Relaxed structures from a DFT study of the reaction Si3H8(g) → Si3H7* + H* (dissociative adsorption; Si3H7 goes to the Si rest atom and H to the Si adatom) at an adatom and the nearest rest atom (bare Si and bare Si) on clean Si(111)-2×2 with adatoms

They can include metastable forms and reference structures, such as a clean host or a free molecule. Learned potentials proposed many of the starting structures, and made any amorphous part.

A slab (H20Si102), relaxed in r2SCAN+rVV10 with the first 36 atoms held:
122
Lattice="13.3149 0 0 6.6575 11.5311 0 0 0 32.5" pbc="T T F"
H 0 0 6
H 6.657 0 6
H 3.329 1.922 6
H 9.986 1.922 6
H 6.658 3.844 6
H 13.315 3.844 6
H 3.329 5.766 6
H 9.986 5.766 6
H 6.657 7.687 6
H 13.315 7.687 6
H 9.986 9.609 6
H 16.644 9.609 6
Si 0 0 7.49
Si 6.657 0 7.49
Si 3.329 1.922 7.49
Si 9.986 1.922 7.49
Si 6.658 3.844 7.49
Si 13.315 3.844 7.49
Si 3.329 5.766 7.49
Si 9.986 5.766 7.49
Si 6.657 7.687 7.49
Si 13.315 7.687 7.49
Si 9.986 9.609 7.49
Si 16.644 9.609 7.49
Si 2.219 0 8.275
Si 8.877 0 8.275
Si 5.548 1.922 8.275
Si 12.205 1.922 8.275
Si 2.219 3.844 8.275
Si 8.877 3.844 8.275
Si 5.548 5.766 8.275
Si 12.205 5.766 8.275
Si 8.877 7.687 8.275
Si 15.534 7.687 8.275
Si 5.548 9.609 8.275
Si 12.205 9.609 8.275
Si 2.216 0.007 10.637
Si 5.548 1.922 10.589
Si 12.211 1.922 10.636
Si 2.215 3.838 10.637
Si 8.873 3.85 10.638
Si 5.556 5.766 10.637
Si 12.205 5.765 10.588
Si 8.873 7.681 10.636
Si 15.53 7.694 10.636
Si 5.548 9.61 10.588
Si 12.213 9.608 10.637
Si 15.53 11.525 10.638
Si 4.451 0.02 11.394
Si 7.743 1.922 11.397
Si 4.451 3.824 11.393
Si 11.108 3.864 11.396
Si 14.4 5.766 11.394
Si 4.45 7.709 11.394
Si 11.108 7.666 11.394
Si 7.743 9.609 11.394
Si 17.765 11.511 11.395
Si 14.422 1.922 11.458
Si 7.767 5.766 11.46
Si 14.425 9.609 11.461
Si 4.477 0.064 13.746
Si 4.477 3.779 13.745
Si 11.134 3.91 13.749
Si 14.347 5.766 13.747
Si 11.134 7.62 13.747
Si 17.791 7.755 13.746
Si 7.69 9.61 13.746
Si 17.791 11.465 13.747
Si 7.691 1.922 13.751
Si 14.42 1.922 13.832
Si 7.767 5.768 13.837
Si 14.425 9.608 13.837
Si 9.988 1.922 14.178
Si 16.643 5.767 14.172
Si 9.986 9.608 14.174
Si 3.319 1.922 14.644
Si 0.003 0.006 14.657
Si 13.318 3.838 14.659
Si 6.661 3.852 14.656
Si 9.979 5.765 14.659
Si 6.66 7.683 14.657
Si 13.318 7.694 14.658
Si 16.637 9.61 14.658
Si 13.319 11.524 14.657
Si 16.638 5.774 16.445
Si 9.982 9.611 16.447
Si 9.983 1.929 16.452
Si 3.459 1.924 17.037
Si 6.586 0.119 17.058
Si 6.583 3.728 17.057
Si 13.24 3.974 17.063
Si 10.132 5.767 17.063
Si 13.236 7.562 17.061
Si 6.58 7.819 17.06
Si 16.791 9.613 17.062
Si 19.894 11.404 17.06
Si 8.933 0.098 17.58
Si 12.097 1.924 17.576
Si 8.93 3.751 17.581
Si 15.588 3.943 17.569
Si 5.433 5.772 17.575
Si 15.584 7.598 17.572
Si 8.928 7.783 17.573
Si 12.09 9.608 17.579
Si 8.927 11.438 17.569
Si 5.533 1.923 18.137
Si 12.204 5.767 18.183
Si 18.862 9.612 18.184
Si 9.989 1.92 18.857
Si 16.643 5.768 18.852
Si 9.981 9.613 18.854
H 2.43 1.794 19.925
H 5.377 4.001 20.744
H 12.272 11.422 20.8
H 7.573 1.307 20.871
Si 2.66 2.386 21.272
H 15.092 3.574 21.408
Si 6.27 1.012 21.523
Si 4.908 2.915 21.645
H 2.243 1.377 22.283
H 6.549 0.543 22.911
H 4.975 3.45 23.039

A slab (H20Si102), relaxed in r2SCAN+rVV10 with the first 36 atoms held:
122
Lattice="13.3149 0 0 6.6575 11.5311 0 0 0 32.5" pbc="T T F"
H 0 0 6
H 6.657 0 6
H 3.329 1.922 6
H 9.986 1.922 6
H 6.658 3.844 6
H 13.315 3.844 6
H 3.329 5.766 6
H 9.986 5.766 6
H 6.657 7.687 6
H 13.315 7.687 6
H 9.986 9.609 6
H 16.644 9.609 6
Si 0 0 7.49
Si 6.657 0 7.49
Si 3.329 1.922 7.49
Si 9.986 1.922 7.49
Si 6.658 3.844 7.49
Si 13.315 3.844 7.49
Si 3.329 5.766 7.49
Si 9.986 5.766 7.49
Si 6.657 7.687 7.49
Si 13.315 7.687 7.49
Si 9.986 9.609 7.49
Si 16.644 9.609 7.49
Si 2.219 0 8.275
Si 8.877 0 8.275
Si 5.548 1.922 8.275
Si 12.205 1.922 8.275
Si 2.219 3.844 8.275
Si 8.877 3.844 8.275
Si 5.548 5.766 8.275
Si 12.205 5.766 8.275
Si 8.877 7.687 8.275
Si 15.534 7.687 8.275
Si 5.548 9.609 8.275
Si 12.205 9.609 8.275
Si 2.215 0.007 10.637
Si 5.547 1.922 10.589
Si 12.213 1.923 10.637
Si 2.215 3.837 10.637
Si 8.873 3.851 10.637
Si 5.555 5.765 10.637
Si 12.205 5.766 10.589
Si 8.872 7.681 10.637
Si 15.53 7.694 10.637
Si 5.548 9.609 10.589
Si 12.212 9.61 10.637
Si 15.53 11.525 10.637
Si 4.449 0.021 11.394
Si 7.743 1.923 11.394
Si 4.45 3.823 11.395
Si 11.107 3.865 11.394
Si 14.401 5.765 11.394
Si 4.45 7.707 11.393
Si 11.107 7.667 11.394
Si 7.743 9.61 11.394
Si 17.765 11.511 11.393
Si 1.109 1.922 11.461
Si 7.767 5.766 11.461
Si 14.424 9.609 11.459
Si 4.474 0.068 13.747
Si 7.688 1.924 13.746
Si 4.475 3.778 13.748
Si 11.133 3.911 13.748
Si 14.347 5.766 13.747
Si 11.133 7.621 13.747
Si 4.476 7.754 13.746
Si 7.689 9.61 13.748
Si 17.792 11.465 13.745
Si 14.423 1.923 13.837
Si 7.766 5.767 13.837
Si 14.422 9.61 13.833
Si 9.984 1.921 14.17
Si 16.642 5.766 14.174
Si 9.985 9.609 14.173
Si 16.636 9.61 14.649
Si 0.003 0.007 14.657
Si 3.32 1.923 14.658
Si 13.317 3.838 14.658
Si 6.66 3.852 14.657
Si 9.978 5.766 14.658
Si 6.66 7.683 14.657
Si 13.317 7.694 14.654
Si 13.317 11.526 14.652
Si 9.985 1.933 16.444
Si 16.642 5.768 16.448
Si 9.981 9.615 16.447
Si 16.788 9.613 17.046
Si 6.583 0.13 17.052
Si 3.475 1.925 17.061
Si 6.582 3.721 17.06
Si 13.24 3.974 17.062
Si 10.133 5.77 17.061
Si 13.239 7.565 17.055
Si 6.582 7.817 17.06
Si 19.896 11.407 17.06
Si 8.93 0.097 17.562
Si 12.094 1.925 17.571
Si 8.929 3.753 17.572
Si 15.588 3.941 17.572
Si 5.435 5.769 17.575
Si 15.586 7.598 17.567
Si 8.93 7.785 17.571
Si 12.095 9.613 17.569
Si 8.93 11.44 17.574
Si 5.549 1.923 18.176
Si 12.206 5.772 18.18
Si 18.855 9.612 18.175
Si 9.981 1.918 18.847
Si 16.638 5.776 18.853
Si 9.99 9.611 18.851
H 14.536 9.716 19.378
Si 14.373 9.459 20.839
H 13.614 8.184 20.977
H 11.813 11.344 21.202
H 17.253 8.128 21.271
H 7.25 0.978 21.547
H 17.257 10.527 21.6
Si 16.489 9.276 21.821
Si 13.177 11.238 21.78
H 13.063 11.015 23.245
H 16.317 9.073 23.284

A slab (H20Si102), relaxed in r2SCAN+rVV10 with the first 36 atoms held:
122
Lattice="13.3149 0 0 6.6575 11.5311 0 0 0 32.5" pbc="T T F"
H 0 0 6
H 6.657 0 6
H 3.329 1.922 6
H 9.986 1.922 6
H 6.658 3.844 6
H 13.315 3.844 6
H 3.329 5.766 6
H 9.986 5.766 6
H 6.657 7.687 6
H 13.315 7.687 6
H 9.986 9.609 6
H 16.644 9.609 6
Si 0 0 7.49
Si 6.657 0 7.49
Si 3.329 1.922 7.49
Si 9.986 1.922 7.49
Si 6.658 3.844 7.49
Si 13.315 3.844 7.49
Si 3.329 5.766 7.49
Si 9.986 5.766 7.49
Si 6.657 7.687 7.49
Si 13.315 7.687 7.49
Si 9.986 9.609 7.49
Si 16.644 9.609 7.49
Si 2.219 0 8.275
Si 8.877 0 8.275
Si 5.548 1.922 8.275
Si 12.205 1.922 8.275
Si 2.219 3.844 8.275
Si 8.877 3.844 8.275
Si 5.548 5.766 8.275
Si 12.205 5.766 8.275
Si 8.877 7.687 8.275
Si 15.534 7.687 8.275
Si 5.548 9.609 8.275
Si 12.205 9.609 8.275
Si 2.215 0.007 10.636
Si 5.548 1.922 10.589
Si 12.213 1.922 10.637
Si 2.216 3.838 10.637
Si 8.873 3.851 10.636
Si 5.555 5.766 10.637
Si 12.206 5.765 10.589
Si 8.873 7.681 10.637
Si 15.53 7.694 10.637
Si 5.548 9.609 10.589
Si 12.213 9.609 10.637
Si 15.53 11.525 10.637
Si 4.45 0.021 11.393
Si 7.744 1.922 11.393
Si 4.451 3.823 11.394
Si 11.108 3.864 11.395
Si 14.401 5.766 11.395
Si 4.45 7.708 11.395
Si 11.108 7.667 11.394
Si 7.743 9.609 11.393
Si 17.765 11.51 11.395
Si 1.11 1.922 11.46
Si 7.767 5.765 11.46
Si 14.425 9.609 11.46
Si 4.476 0.067 13.745
Si 7.691 1.923 13.746
Si 4.478 3.777 13.747
Si 11.135 3.91 13.748
Si 14.348 5.766 13.749
Si 11.135 7.621 13.747
Si 4.477 7.755 13.748
Si 7.69 9.61 13.746
Si 17.792 11.463 13.748
Si 1.11 1.923 13.835
Si 7.767 5.766 13.835
Si 14.425 9.61 13.835
Si 9.987 1.921 14.172
Si 3.33 5.765 14.172
Si 9.986 9.609 14.17
Si 0.005 0.008 14.654
Si 3.322 1.922 14.656
Si 13.319 3.837 14.658
Si 6.662 3.85 14.656
Si 9.979 5.766 14.656
Si 6.662 7.681 14.655
Si 13.319 7.695 14.657
Si 16.636 9.609 14.66
Si 13.318 11.526 14.652
Si 9.986 1.927 16.446
Si 16.638 5.774 16.446
Si 9.981 9.614 16.443
Si 6.585 0.127 17.051
Si 3.476 1.924 17.059
Si 6.583 3.717 17.059
Si 13.242 3.973 17.061
Si 10.131 5.769 17.058
Si 13.24 7.565 17.059
Si 6.585 7.816 17.057
Si 16.79 9.611 17.063
Si 19.899 11.408 17.055
Si 8.931 0.097 17.57
Si 12.095 1.924 17.571
Si 8.93 3.751 17.571
Si 2.275 3.941 17.572
Si 5.439 5.768 17.568
Si 15.586 7.595 17.582
Si 8.931 7.786 17.57
Si 12.093 9.613 17.564
Si 8.93 11.439 17.57
Si 5.55 1.918 18.177
Si 12.203 5.769 18.175
Si 5.552 9.613 18.174
Si 3.334 5.761 18.849
Si 9.989 9.613 18.849
Si 9.984 1.92 18.851
H 13.953 9.789 19.694
H 17.074 8.645 20.796
H 14.078 6.225 21.089
Si 14.296 10.12 21.108
H 8.035 0.019 21.171
Si 15.99 8.674 21.816
H 13.069 9.927 21.925
H 16.106 5.493 22.176
Si 15.061 6.552 22.156
H 16.568 9.158 23.1
H 14.361 6.547 23.468
